## low-density amorphous structure of InGaZnO4 at 4.75 grams per cubic centimetre, O atom (of a hydroxyl; neighbours Ga at 2.04 Å (which has 5 O), In at 2.26 Å (5 O), In at 2.42 Å (6 O); H at 0.976 Å; 0.98 Å from the defect) at interstitial H (charge +1; as a hydroxyl; nearest metals Ga at 2.5 Å, In at 2.8 Å, In at 2.9 Å, In at 3.0 Å and In at 3.0 Å), convolved with a 1 eV broadening function, energies calibrated on the observed peak of ZnO
r²SCAN with a full core hole results
remark: such values missed their lab check; a learned potential made the glass; includes a lasting rearrangement of the glass
photon energy at which the O K-edge absorption cross section first reaches 0.25 Mb: 533.66 eV
O K-edge XAS centroid (528–548 eV): 539.49 eV
position of the 1st of 2 absorption peaks at the O K edge: 536.8 eV
E_peak (O K-edge XAS, 2nd of 2 peaks): 545.1 eV

## amorphous In-Ga-Zn oxide (In:Ga:Zn = 10:1:1), O atom (neighbours In at 2.01 Å (which has 5 O), In at 2.08 Å (6 O); 3.85 Å from the defect) at an O vacancy (charge +2; the missing O was bonded to 2 In and 1 Ga; nearest metals Ga at 1.3 Å, In at 2.4 Å, In at 2.5 Å, Zn at 2.9 Å and In at 3.3 Å), 1 eV broadening, energy scale calibrated to ZnO's measured peak
LAK with a full core hole on r²SCAN geometries results
remark: such values missed their lab check; a learned potential made the glass; includes a lasting rearrangement of the glass
photon energy at which the O K-edge absorption cross section first reaches 0.25 Mb: 530.07 eV
O K-edge XAS centroid (528–548 eV): 538.15 eV
position of the 1st of 5 absorption peaks at the O K edge: 532.8 eV
E_peak (O K-edge XAS, 2nd of 5 peaks): 534.8 eV
O K-edge XAS peak energy E_peak (3rd of 5): 537.6 eV
O K-edge XAS peak position (4th of 5 peaks): 541.4 eV

## amorphous Ga-Zn-O with Ga:Zn = 1:1, O atom (neighbours Ga at 1.80 Å (which has 4 O), Zn at 1.95 Å (4 O), Zn at 1.98 Å (4 O); 3.4 Å from the defect) at an O vacancy (charge 0; the missing O was bonded to 2 Ga and 1 Zn; nearest metals Ga at 1.5 Å, Ga at 1.7 Å, Zn at 2.5 Å, Ga at 3.5 Å and Ga at 3.8 Å), convolved with a 1 eV broadening function, energies calibrated on the observed peak of ZnO
r²SCAN with half a core hole results
remark: such values missed their lab check; a learned potential made the glass
photon energy at which the O K-edge absorption cross section first reaches 0.25 Mb: 531.97 eV
O K-edge XAS centroid (528–548 eV): 538.99 eV
position of the 1st of 3 absorption peaks at the O K edge: 535.0 eV
E_peak (O K-edge XAS, 2nd of 3 peaks): 538.2 eV
O K-edge XAS peak energy E_peak (3rd of 3): 543.2 eV

## a-InGaZnO (In:Ga:Zn = 3:2:1), mean spectrum of 8 random O atoms, defect-free, melt-quenched sample 6, broadened by 1 eV, energy scale aligned to the experimental peak of ZnO
LAK with a full core hole on r²SCAN geometries results
remark: such values missed their lab check; a learned potential made the glass
photon energy at which the O K-edge absorption cross section first reaches 0.25 Mb: 531.62 eV
O K-edge XAS centroid (528–548 eV): 538.46 eV
position of the 1st of 2 absorption peaks at the O K edge: 533.5 eV
E_peak (O K-edge XAS, 2nd of 2 peaks): 540.0 eV

## amorphous In-Zn-O with In:Zn = 2:1, O atom (neighbours In at 2.12 Å (which has 5 O), In at 2.13 Å (5 O), In at 2.42 Å (5 O), In at 2.49 Å (6 O); 2.44 Å from the defect) at an O vacancy (charge +2; the missing O was bonded to 4 In; nearest metals In at 2.4 Å, In at 2.4 Å, In at 2.7 Å, In at 2.9 Å and Zn at 3.6 Å), convolved with a 1 eV broadening function, energies calibrated on the observed peak of ZnO
r²SCAN with half a core hole results
remark: such values missed their lab check; a learned potential made the glass
photon energy at which the O K-edge absorption cross section first reaches 0.25 Mb: 530.63 eV
O K-edge XAS centroid (528–548 eV): 537.88 eV
position of the 1st of 3 absorption peaks at the O K edge: 532.7 eV
E_peak (O K-edge XAS, 2nd of 3 peaks): 538.2 eV
O K-edge XAS peak energy E_peak (3rd of 3): 544.2 eV

## amorphous Ga-Zn-O with Ga:Zn = 1:5, O atom (neighbours Zn at 1.82 Å (which has 3 O), Zn at 1.98 Å (4 O), Zn at 2.03 Å (4 O), Zn at 2.03 Å (4 O); 3.03 Å from the defect) at an O vacancy (charge +2; the missing O was bonded to 5 Zn; nearest metals Zn at 2.3 Å, Zn at 2.3 Å, Zn at 2.4 Å, Zn at 2.6 Å and Zn at 2.7 Å), convolved with a 1 eV broadening function, energies calibrated on the observed peak of ZnO
LAK with a full core hole on r²SCAN geometries results
remark: such values missed their lab check; a learned potential made the glass; includes a lasting rearrangement of the glass
photon energy at which the O K-edge absorption cross section first reaches 0.25 Mb: 532.00 eV
O K-edge XAS centroid (528–548 eV): 538.80 eV
position of the 1st of 4 absorption peaks at the O K edge: 533.3 eV
E_peak (O K-edge XAS, 2nd of 4 peaks): 537.2 eV
O K-edge XAS peak energy E_peak (3rd of 4): 540.1 eV
O K-edge XAS peak position (4th of 4 peaks): 543.9 eV

## amorphous Ga-Zn-O with Ga:Zn = 5:1, mean spectrum of 8 random O atoms, defect-free, melt-quenched sample 3, broadened by 1 eV, energy scale aligned to the experimental peak of ZnO
r²SCAN with a full core hole results
remark: such values missed their lab check; a learned potential made the glass
photon energy at which the O K-edge absorption cross section first reaches 0.25 Mb: 532.51 eV
O K-edge XAS centroid (528–548 eV): 538.76 eV
energy of the sole O K-edge XANES peak: 535.0 eV

## amorphous In-Ga-O with In:Ga = 2:1, O atom (neighbours In at 2.03 Å (which has 4 O), In at 2.04 Å (4 O), In at 2.12 Å (6 O); 1.82 Å from the defect) at an O vacancy (charge +2; the missing O was bonded to 3 In and 1 Ga; nearest metals In at 2.3 Å, Ga at 2.4 Å, In at 2.5 Å, In at 3.2 Å and Ga at 3.5 Å), convolved with a 1 eV broadening function, energies calibrated on the observed peak of ZnO
r²SCAN with half a core hole results
remark: such values missed their lab check; a learned potential made the glass
photon energy at which the O K-edge absorption cross section first reaches 0.25 Mb: 531.53 eV
O K-edge XAS centroid (528–548 eV): 538.46 eV
position of the 1st of 4 absorption peaks at the O K edge: 533.5 eV
E_peak (O K-edge XAS, 2nd of 4 peaks): 537.4 eV
O K-edge XAS peak energy E_peak (3rd of 4): 543.1 eV
O K-edge XAS peak position (4th of 4 peaks): 545.2 eV

## a-InGaZnO (In:Ga:Zn = 3:1:1), O atom (neighbours Zn at 2.02 Å (which has 5 O), In at 2.18 Å (6 O), In at 2.25 Å (6 O), In at 2.25 Å (6 O)), defect-free, melt-quenched sample 7, broadened by 1 eV, energy scale aligned to the experimental peak of ZnO
r²SCAN with a full core hole results
remark: such values missed their lab check; a learned potential made the glass
photon energy at which the O K-edge absorption cross section first reaches 0.25 Mb: 531.86 eV
O K-edge XAS centroid (528–548 eV): 537.96 eV
position of the 1st of 2 absorption peaks at the O K edge: 533.5 eV
E_peak (O K-edge XAS, 2nd of 2 peaks): 539.0 eV

## amorphous In-Ga oxide (In:Ga = 1:2), O atom (neighbours Ga at 1.91 Å (which has 5 O), In at 2.14 Å (5 O), In at 2.16 Å (5 O)), defect-free, quenched sample 5, 1 eV broadening, energy scale calibrated to ZnO's measured peak
r²SCAN with half a core hole results
remark: such values missed their lab check; a learned potential made the glass
photon energy at which the O K-edge absorption cross section first reaches 0.25 Mb: 531.51 eV
O K-edge XAS centroid (528–548 eV): 538.39 eV
position of the 1st of 3 absorption peaks at the O K edge: 534.1 eV
E_peak (O K-edge XAS, 2nd of 3 peaks): 536.1 eV
O K-edge XAS peak energy E_peak (3rd of 3): 539.4 eV

## a-InGaZnO (In:Ga:Zn = 1:4:1), O atom (neighbours Ga at 1.84 Å (which has 4 O), Ga at 1.86 Å (4 O), Ga at 2.05 Å (5 O), In at 2.50 Å (7 O)), defect-free, melt-quenched sample 5, broadened by 1 eV, energy scale aligned to the experimental peak of ZnO
LAK with a full core hole on r²SCAN geometries results
remark: such values missed their lab check; a learned potential made the glass
photon energy at which the O K-edge absorption cross section first reaches 0.25 Mb: 533.13 eV
O K-edge XAS centroid (528–548 eV): 538.84 eV
position of the 1st of 2 absorption peaks at the O K edge: 535.1 eV
E_peak (O K-edge XAS, 2nd of 2 peaks): 540.2 eV

## amorphous In-Ga-O with In:Ga = 3:1, O atom (neighbours Ga at 2.02 Å (which has 5 O), In at 2.19 Å (5 O), In at 2.30 Å (6 O), In at 2.37 Å (6 O)), defect-free, melt-quenched sample 6, broadened by 1 eV, energy scale aligned to the experimental peak of ZnO
LAK with a full core hole on r²SCAN geometries results
remark: such values missed their lab check; a learned potential made the glass
photon energy at which the O K-edge absorption cross section first reaches 0.25 Mb: 531.45 eV
O K-edge XAS centroid (528–548 eV): 538.33 eV
position of the 1st of 4 absorption peaks at the O K edge: 533.0 eV
E_peak (O K-edge XAS, 2nd of 4 peaks): 536.9 eV
O K-edge XAS peak energy E_peak (3rd of 4): 541.8 eV
O K-edge XAS peak position (4th of 4 peaks): 545.5 eV

## a-InGaZnO (In:Ga:Zn = 2:1:3), O atom (neighbours Zn at 1.94 Å (which has 4 O), Ga at 2.01 Å (5 O), Zn at 2.12 Å (4 O), In at 2.33 Å (6 O); 3.14 Å from the defect) at an O vacancy (charge +2; the missing O was bonded to 2 Ga and 2 Zn; nearest metals Ga at 1.9 Å, Zn at 2.4 Å, Ga at 2.4 Å, Zn at 2.5 Å and Zn at 3.6 Å), convolved with a 1 eV broadening function, energies calibrated on the observed peak of ZnO
r²SCAN with half a core hole results
remark: such values missed their lab check; a learned potential made the glass; includes a lasting rearrangement of the glass
photon energy at which the O K-edge absorption cross section first reaches 0.25 Mb: 531.74 eV
O K-edge XAS centroid (528–548 eV): 538.40 eV
position of the 1st of 3 absorption peaks at the O K edge: 533.9 eV
E_peak (O K-edge XAS, 2nd of 3 peaks): 539.2 eV
O K-edge XAS peak energy E_peak (3rd of 3): 543.9 eV